With r2SCAN+rVV10, we obtain for an orthorhombic (Pca2_1) Hf0.5Zr0.5O2(001) ferroelectric capacitor with W(110) electrodes at zero bias (8 cation planes thick, ordered alloy, bcc W strained to fit the film, abrupt single-domain model, polarization counted from cubic fluorite, polarized from bottom to top, one added O atom between cation planes 1 and 2 from the bottom, one per 79 Å², neutral cell, planes counted from the interface the polarization points away from) (remark: not checked against measurements) a band shift due to the defect at cation plane 7, relative to EF of 0.19 eV and a band shift due to the defect at cation plane 8, relative to EF of -0.01 eV.